Crystal & Symmetry & Method & Remark & Result \\
\hline
Cs2Pm2PaSe6 & C2/m & r2SCAN+rVV10 & 4f levels left out & computed bandgap energy 0.69 eV \\
HfTa5 & Cmmm, no. 65 & r2SCAN & - & average QTAIM charge of Hf 0.93 e; average QTAIM charge of Ta -0.19 e \\
Ge4Pd4Zr3 & Immm, no. 71 & r2SCAN & metallic, and in good metals electrons carry most of the heat & Pugh's ratio B/G 2.15; longitudinal sound velocity 5.44 km/s; transverse sound velocity 2.91 km/s; Debye velocity 3.25 km/s; Debye temperature 377 K; amorphous limit of the lattice thermal conductivity 0.95 W m-1 K-1 \\
Cl5GaU & C2/c, no. 15 & r2SCAN+U & - & average QTAIM charge of Ga 0.81 e; average QTAIM charge of U 2.43 e; average QTAIM charge of Cl -0.65 e \\
Mg4NiZn3 & P4/mmm & r2SCAN & - & minimum magnesium–nickel bond distance d_min 2.65 angstrom; minimum magnesium–zinc bond distance d_min 2.78 angstrom \\
Ba2Pt6SiZn & R-3m, no. 166 & r2SCAN & - & reflectivity (450 nm) 55 %; reflectivity (550 nm) 50 %; reflectivity (633 nm) 52 %; reflectivity (650 nm) 52 % \\
GaSbTe3 & P21/m, no. 11 & r2SCAN + SOC & - & SOC-induced valence-band spin splitting 0.00 meV; k-linear spin-splitting coefficient of the valence band 0.00 eV Å; spin splitting of the conduction band 0.00 meV; spin-splitting strength α in the conduction band 0.00 eV Å \\
ReH7C2O5 & P-1, no. 2 & r2SCAN+rVV10 & - & E(VB) − E(VB−1) 0.10 eV \\
Ga2Hf3Ir2NiZn & Amm2, no. 38 & r2SCAN & - & average interband contribution to Im(ε) in the 800–2500 nm range 33 \\
Ce4NbO10 & R-3m & r2SCAN+U & - & saturation magnetization 0.060 T; spin polarisation at the Fermi level 97 % \\
Cd2CuO8V2 & P-1, no. 2 & r2SCAN & - & formation energy -1.94 eV/atom \\
C24H22ClNO3 & P1, no. 1 & r2SCAN+rVV10 & - & average QTAIM charge of C 0.14 e; average QTAIM charge of H 0.07 e; average QTAIM charge of O -1.19 e; average QTAIM charge of N -1.10 e; average QTAIM charge of Cl -0.26 e \\
In5Pt2Y & Immm, no. 71 & r2SCAN & - & minimum platinum–indium bond distance d_min 2.71 angstrom; minimum yttrium–platinum bond distance d_min 3.09 angstrom \\
MgMo4Rh5 & P4/mmm, no. 123 & r2SCAN & - & Im ε_inter at ħω = 0.5 eV 52; Im ε_inter at ħω = 0.75 eV 40; Im ε_inter at ħω = 1 eV 49; Im ε_inter at ħω = 1.25 eV 50; Im ε_inter at ħω = 1.5 eV 46; Im ε_inter at ħω = 2 eV 41 \\
AlCuS4Zn2 & I-42m, no. 121 & r2SCAN & - & EFG Vzz (S) -2.85 ×10²¹ V/m²; asymmetry parameter of the electric field gradient at S 0.68; abs(CQ) for S 4.78 MHz; maximum sulfur nuclear quadrupole resonance (NQR) frequency 2.56 MHz \\
La2RhAgC & P4/mmm & r2SCAN & - & mean atoms-in-molecules (AIM) basin volume for La 22.8 Å3; mean atoms-in-molecules (AIM) basin volume for Rh 24.2 Å3; mean atoms-in-molecules (AIM) basin volume for Ag 29.8 Å3; mean atoms-in-molecules (AIM) basin volume for C 12.7 Å3 \\